Task: estimate the r²SCAN+rVV10 result for B1 Cl2 Zr2 in R-3m.
Answer: wavelength at the reflectance minimum 480 nm and minimum reflectance of the dip 18 %